Simulation summary

Ga7AlAs8 (F-43m) was studied in HSE06 with spin-orbit coupling where it matters, averaged at 300 K, over all directions, where its mean hole mass in HSE06 equals 0.41 mₑ.
Within r²SCAN, the HfZr₂N(010) surface (Cmc2₁, #36) is found to have an adsorption energy of whole H2O in r2SCAN of -1.11 eV.
Within r²SCAN, the Ti₆NbRh₅(011) surface (Immm, #71) is found to have a surface energy of 2.26 J/m².
MnAl₂ (I4/mmm, #139) was studied in PBEsol, where its energy of formation equals -0.20 eV per atom.
Within r²SCAN, interstitial He in Sc3RhO6 (R-3) (remark: in a cell of 20 atoms) is found to have a binding energy of one added He atom of -1.10 eV and a volume that one added He atom takes up of 2.5 Å³.
ScNbC2 (R-3m) was studied in r²SCAN, from the Fermi surface, where its mean plasma frequency equals 3.48 eV.
Within HSE06, KHg(NO3)Cl2 (P63/mmc) is found to have a calculated band gap of 4.90 eV.
Within r²SCAN, VFe₁₄Ge (Pm3̄m, #221) is found to have a net moment of 2.08 μB per atom.